{"formula": "gaseous PN", "case": "name: phosphorus mononitride", "xc": "G0W0@ωB97X-D3(BJ)//ωB97X-D3(BJ)", "negative of the energy of occupied level 1 relative to vacuum, counted from the highest, degenerate levels grouped [eV]": 12.0, "negative of the energy of occupied level 2 relative to vacuum, counted from the highest, degenerate levels grouped [eV]": 12.3, "negative of the energy of occupied level 3 relative to vacuum, counted from the highest, degenerate levels grouped [eV]": 16.7}
{"formula": "InGaZnO₄ (IGZO)", "sg": "P2/m", "case": "complex formed by gallium-site tin and an indium vacancy (SnGa–VIn), cation-ordered model, 6-fold O-coordinated In site, mean neighbour distance 2.19 Å, spin moment 1 μB at charge -1 and 0 μB at charge -2", "xc": "r2SCAN", "remark": "the same atoms are lower as another defect; such values missed their lab check", "0 K emission peak width (FWHM) for capture of a CBM electron by the -1 charge state [eV]": 0.36}
{"formula": "Ta2C", "sg": "P-3m1", "case": "Zn migration by the vacancy mechanism, on Ta's site, paired with a vacancy of Ta", "xc": "RPBE on r2SCAN geometries", "remark": "not checked against measurements", "E_b(solute–vacancy), with E_b > 0 for attraction [eV]": 0.85}
{"formula": "CH₂CC* → CHCC* + H* on Co/Si-terminated CoSi₂(110)", "xc": "harmonic transition-state theory on rev-vdW-DF2", "remark": "this method missed its lab check on barriers", "log10(k_1/s⁻¹), forward step, T = 200 °C": 7.3, "log10(k_1/s⁻¹), forward step, T = 300 °C": 8.4, "log10(k_1/s⁻¹), forward step, T = 400 °C": 9.1, "base-10 logarithm of the per-site reverse rate constant in s⁻¹ at 300 °C and unit coverages": 7.5}
{"formula": "otherwise clean Ge(001)-(2×1) surface", "case": "reaction SH* → S* + H* (decomposition of an adsorbed fragment; the group's H moves to a surface Ge atom that is two bonds from its site, and its S atom bonds to a surface Ge atom that is bonded to its site) at the two atoms of one dimer (Ge-SH and Ge-H), slab model with a 2.56 nm² lateral cell", "xc": "RPBE//r2SCAN+rVV10", "remark": "not checked against measurements", "energy change of the reaction [eV]": 0.18}
{"formula": "amorphous multicomponent oxide with In, Ga and Zn cations in a mole ratio of 1:1:2", "case": "11 O atoms (those within 4 Å of the defect) at an O vacancy holding one H (charge +1; as H on metal; the missing O was bonded to 1 Ga and 3 Zn; nearest metals Zn at 1.8 Å, Zn at 1.8 Å, Zn at 2.2 Å, Ga at 2.7 Å and Zn at 3.3 Å)", "xc": "r2SCAN", "remark": "not checked against measurements; a learned potential made the glass; without the cell's charged background, about 0.2 eV higher per unit of positive charge", "site-averaged initial-state O 1s CLBE shift relative to the same sites without the defect [eV]": 0.16}
{"formula": "Ni", "sg": "Fm-3m", "case": "(112) surface, unreconstructed, vicinal to (111)", "observed": "Ni (Fm-3m): work function = 5.1 eV (approximate)", "xc": "PBEsol", "remark": "not checked against measurements", "workfunction [eV]": 4.89}
{"formula": "HfZrO₄ (HZO)", "sg": "Pc", "case": "complex formed by hafnium-site silicon and the oxygen self-interstitial (Si_Hf–Oᵢ), polar orthorhombic phase, Hf and Zr in alternate (001) planes, charge -1, spin 1/2, about C1 symmetry, nucleus: O with 1 Si at 1.76 Å, 1 Hf at 2.18 Å and 1 Zr at 2.37 Å, 2.49 Å from the atom with the most spin", "xc": "PBEsol on HSE06 geometries", "remark": "this charge is never the stable one", "¹⁷O hyperfine coupling (A_xx + A_yy + A_zz)/3 [MHz]": -10.1, "A_dip(¹⁷O) (A∥ = A_iso + 2A_dip) [MHz]": -8.29, "¹⁷O quadrupolar coupling constant C_Q [MHz]": -3.75, "net unpaired spin inside the atomic Voronoi polyhedron [electrons]": 0.051}
{"formula": "alpha-Al2O3", "sg": "R-3c", "case": "vanadium (V, which isn't a vacancy) on Al's site, charge 0, spin 1, about C3 symmetry, nucleus: O with 3 Al at 1.85 to 1.99 Å and 1 V at 2.03 Å, 2.03 Å from the atom with the most spin, mean of 3 alike", "xc": "DD-PBE0 on HSE06 geometries", "¹⁷O hyperfine coupling (A_xx + A_yy + A_zz)/3 [MHz]": 0.34, "A_dip(¹⁷O) (A∥ = A_iso + 2A_dip) [MHz]": 0.81, "¹⁷O quadrupolar coupling constant C_Q [MHz]": 2.49, "net unpaired spin inside the atomic Voronoi polyhedron [electrons]": 0.014}
{"formula": "(1̄11) surface of monoclinic HfO₂, hydroxylated with 2.3 terminal and 2.3 bridging OH per nm²", "case": "reaction O-H* + GeBr4 → O-GeBr3* + HBr (first ligand exchange), simulation box cross-sectional area: 1.31 nm2", "xc": "transition-state theory on r2SCAN+rVV10", "remark": "this method missed its lab check on barriers; other bonds change too; the products lie above the transition state", "decadic logarithm of the rate of passage over the barrier (s⁻¹ per empty site) starting from gas at 1 Torr and 300 °C": 4.2, "decadic logarithm of the rate of passage over the barrier (s⁻¹ per empty site) starting from gas at 1 Torr and 400 °C": 3.6, "base-10 logarithm of the rate constant (in s⁻¹) for surmounting the barrier from an intermediate at 100 °C": 3.9, "base-10 logarithm of the rate constant (in s⁻¹) for surmounting the barrier from an intermediate at 200 °C": 6.0, "base-10 logarithm of the rate constant (in s⁻¹) for surmounting the barrier from an intermediate at 300 °C": 7.4, "base-10 logarithm of the rate constant (in s⁻¹) for surmounting the barrier from an intermediate at 400 °C": 8.3}
{"formula": "α-TeO2", "sg": "P41212", "case": "P on O's site", "xc": "HSE06", "remark": "the host's gap may be too narrow; not checked against measurements", "(+/3+) transition level above the valence band [eV]": 1.95, "(+/3+) transition level below the conduction band [eV]": 2.24, "(0/+) donor level above the valence band [eV]": 3.39, "(0/+) donor level below the conduction band [eV]": 0.81}
{"formula": "the reaction Si3H8* → SiH3SiH2SiH2* + H* on Ru/Si-terminated CsCl-type RuSi(110) precovered with 12.3 O per nm²", "case": "0.97 nm² cell", "xc": "harmonic transition-state theory on RPBE//rev-vdW-DF2", "remark": "the surface itself rearranges; an adsorbed state may be short-lived; the layer rearranges into a lower form than its reference; the layer has a lower arrangement that the search missed; counts from the reactant's rearranged layer; the search may have missed a lower arrangement of the layer; may include a further rebuilding of the surface", "base-10 logarithm of the per-site reverse rate constant in s⁻¹ at 300 °C and unit coverages": 6.5}